Simulation summary

r2SCAN run on amorphous InGaZnO4 quenched at 3 K/ps, Ga atom (with a share of the trapped electrons; neighbours O at 1.84, 1.89 and 1.90 Å; nearest metal In at 2.60 Å; 2.03 Å from the defect) at an O vacancy holding one H (charge -1; as H on metal; the missing O was bonded to 1 Ga and 3 Zn; nearest metals Zn at 2.0 Å, Ga at 2.0 Å, In at 2.1 Å, Zn at 2.8 Å and Ga at 2.9 Å) (remark: a learned potential made the glass; metals trap two of the electrons, and in HSE06 such forms are almost never as stable as charge +1) finished: gain of s electrons in the atom's sphere (relative to the same atom without the defect) = 0.08